crystal & space group & system & functional & remark & DOS within ~0.4 eV of EF [states/eV per atom] \\
\hline
Y4Ir2Pd & R-3m & Zr substituting for Y (7-fold site), 1 in 16 & vdW-DF-C09 & - & 0.563 \\
Co12MoNb2Ta & I4mm & neutral Nb-site vacancy (V_Nb) (site 2 of 2), 32-atom host supercell & r2SCAN & doubtful: the cells may be in different spin or electronic states, so their differences needn't come from the stated change & 0.672 \\